Crystal; Space group; System; Method; Result
tetragonal CoIn2Ni; P4/mmm, No. 123; -; r2SCAN meta-GGA; total magnetic moment per atom 0.28 μB/atom
Ta3CN2; Imm2; (010) surface, 4.5 Å film; DFT (PBEsol); surface energy 3.83 J/m2